Q: What does LDA+U give for Au<sub>2</sub>Bi<sub>2</sub>ZrO<sub>4</sub>Se<sub>2</sub> (I4/mmm, #139) (remark: doubtful: the gap is so narrow that the bands may be inverted)?
A: The hole mass (harmonic mean over directions) is 0.505 m_e.